Computed values

r2SCAN run on ordered In0.25Al0.75P(100) surface (space group P-43m, cubic), Al (out of InAl) termination above 2 P, from the bulk band edges finished: VBM depth below vacuum = 6.30 eV
r2SCAN+rVV10 with HSE06 band edges run on V2O5 (space group Cmcm), N on O's site, site 8f at 0 0.25 0.57 finished: emission bandwidth at 300 K for hole capture by a center of charge -1 = 0.58 eV